{"formula": "the gas-phase dissociative electron attachment e⁻ + PH2(NHMe) → PH2 + NHMe⁻", "xc": "r²SCAN-D4//ωB97X-D3(BJ)", "remark": "not checked against measurements", "minimum energy thermochemically required for the reaction at 0 K [eV]": 2.50}
{"formula": "electron-attachment-induced cleavage of vapor-phase OsO3F into neutral OsO2F and the atomic oxygen anion", "xc": "PBE0-D3(BJ)//ωB97X-D3(BJ)", "remark": "not checked against measurements", "minimum energy thermochemically required for the reaction at 0 K [eV]": 2.46}
{"formula": "gas-phase electron-impact dissociative ionization e + HNCO → HNC⁺ + O + 2e", "case": "parent molecule: isocyanic acid", "xc": "B2GP-PLYP-D3(BJ)//ωB97X-D3(BJ)", "remark": "this method's mean absolute error is over its lab check's limit", "minimum energy thermochemically required for the reaction at 0 K [eV]": 17.81}
{"formula": "gas-phase dissociative ionization e⁻ + SiH2=NH → SiH2N⁺ (rearranged) + H + 2 e⁻", "case": "parent molecule: silanimine", "xc": "ωB97M-V//ωB97X-D3(BJ)", "remark": "not checked against measurements", "minimum energy thermochemically required for the reaction at 0 K [eV]": 11.70}